Simulation summary

V5Pd in No. 65 | DFT (r2SCAN) | density of states within about 0.2 eV of the Fermi level: 0.858 states/eV per atom
NiAl5 in No. 12 | MACE-MPA-0 (machine-learned potential) | volume: 14.8 Å³/atom
Zr2AuC in No. 166 | hybrid DFT (HSE06) | calculated band gap: 0.00 eV
TaReS3Te in No. 156 | optB86b-vdW | formation energy: -0.55 eV/atom
Ca6Se3O2 in No. 12, +1% biaxial strain in the (001) plane | DFT (LDA) (remark: without LO-TO splitting) | highest zone-center phonon: 311 cm-1
Ba2TeI2 in R-3m | r2SCAN+rVV10 | density: 4.563 g/cm³ | mean distance to the nearest neighbour: 3.450 Å | lattice constant a: 5.025 Å | lattice constant c: 32.75 Å | mean distance from the Ba site to its 6 nearest neighbours: 3.479 Å
Nb2TiSiC4 in No. 156 | hybrid DFT (HSE06) | bulk modulus: 199 GPa
In2GaAlSb4 in P3m1 | BEEF-vdW | density of states within about 0.2 eV of the Fermi level: 0.038 states/eV per atom
NbCu2 in No. 71, on the lattice of NbNi2 | PET-OMat-S (machine-learned potential) | lowest optical phonon at the zone centre (negative if imaginary): 179.3 cm⁻¹
Si2CN4 in No. 41 | r2SCAN+D3(BJ)-ATM | volume: 13.1 Å³/atom
AlVO4 in Cmcm | DFT (PBEsol) | lowest optical phonon at the zone centre (negative if imaginary): 179.6 cm⁻¹ | mean electronic relative permittivity: 4.122 | mean lattice thermal conductivity at 300 K: 20.86 W/(m K) | mean lattice thermal conductivity at 300 K with a single isotope of each element: 20.89 W/(m K) | long-wavelength refractive index (mean over directions): 2.030
SiC in No. 65 | BEEF-vdW | lowest optical phonon at the zone centre (negative if imaginary): 257.5 cm⁻¹
InAl3As3N in No. 6 | PET-MAD-S 1.6 (machine-learned potential) | volume: 20.3 Å³/atom
Pd7Cd in No. 225, +2.4% uniaxial strain along [110] | GFN1-xTB (tight binding) | volume: 16.0 Å³/atom
Ca2PtN2 in No. 139 | r2SCAN-L | formation energy: -0.84 eV/atom
La2PdGe in No. 38 | PET-MAD-S 1.6 (machine-learned potential) | bulk modulus: 54 GPa
LiAl2TaO6 in No. 58 | DFT (PBEsol) | formation energy: -2.81 eV/atom
LuZr3In2 in No. 164 | optB88-vdW | formation energy: -0.23 eV/atom
BiTeF in No. 156 | SevenNet-l3i5+D3(BJ) (machine-learned potential) | volume: 24.6 Å³/atom
Au2SnGeBr6 in No. 148 | DFT (LDA) | calculated smallest direct gap: 1.115 eV
InAl3N2P2 in P3m1, on the lattice of GaAl3N2P2 | HISS | lowest optical phonon at the zone centre (negative if imaginary): 71.10 cm⁻¹
WSSe in No. 12 | GFN1-xTB (tight binding) | lowest optical phonon at the zone centre (negative if imaginary): -206.1 cm⁻¹
Rb2LiYI6 in No. 225 | hybrid DFT (HSE06) | calculated band gap: 4.03 eV
Zr2VIn3 in No. 166, on the lattice of Zr2VAl3 | DFT (r2SCAN) | density of states within about 0.2 eV of the Fermi level: 0.550 states/eV per atom | spin polarisation near the Fermi level: -6.26 % | largest spin moment on one atom: 1.500 μB
Ba3In2As4 in No. 12 | DFT (PBEsol) | lowest optical phonon at the zone centre (negative if imaginary): 45.95 cm⁻¹
RbLi2InBrCl5 in P1 | DFT (LDA) (remark: doubtful: it includes the strain energy of another functional's geometry) | formation energy: -1.74 eV/atom
Li3UO4 in No. 139, +3% uniaxial strain along [100] | PET-OMat-S (machine-learned potential) (remark: without LO-TO splitting) | highest zone-center phonon: 601 cm-1
Sc2YGaN4 in No. 12 | DFT (r2SCAN) | volume: 11.8 Å³/atom
VGa in No. 63 | WC | density of states within about 0.2 eV of the Fermi level: 0.564 states/eV per atom | mean Fermi velocity: 2.960 10⁵ m/s
GaPOS3 in No. 1 | r2SCAN+D3(BJ) | mean electronic relative permittivity: 4.416 | long-wavelength refractive index (mean over directions): 2.101
La3YIn2Se3S3 in No. 8 | BEEF-vdW | calculated band gap: 0.00 eV
LaPtNiSn in No. 160 | HISS+SOC | density of states within about 0.2 eV of the Fermi level: 0.466 states/eV per atom | mean Fermi velocity: 5.941 10⁵ m/s